monoclinic HfO₂(001) hydroxylated to 7.6 bridged OH groups/nm², Hf atom (in C4H13HfN2O; bonded to 2 N and O, and to 3 O of the surface) of the adsorbed product of the step O-Hf(NMe2)3* + H2O → O-Hf(NMe2)2(OH)* + HNMe2 (earlier: Hf(NMe2)4 binds at O-H and loses NMe2 as HNMe2), coverage 0.95 per nm²
functional: r2SCAN on r2SCAN+rVV10 geometries
remark: the product may have lower forms
net Bader charge of the hafnium atom in the ground state: 2.55 e
Bader charge of Hf with the core hole (hole charge included): 2.61 e
ΔN_Bader of the adsorbate (core-hole state minus ground state, overestimates charge transfer): 0.31